DFT results

Formula	Space group	Case	Functional	Remark	Energy of substitution [eV]
Cu	C2/m	Pt substituting for Cu (site 1 of 2), 1 in 27	PBEsol	-	-0.51
monoclinic ordered Cd0.8Hg0.2Se0.2Te0.8	Cm, no. 8	Ga-for-Cd substitution (Ga_Cd) (site 4 of 4), site fraction 1/12	PBEsol	doubtful	0.68